DFT results

Experiment gives SnS2 (P-3m1) an electron affinity of 4.16 eV (single crystal, 300 K, slight surface contamination, possible band bending, XPS and IPES). HSE06 gives an isolated sheet of 1T-SnS₂ (3-layer slab) an E_vac − E_CBM of 5.0 eV.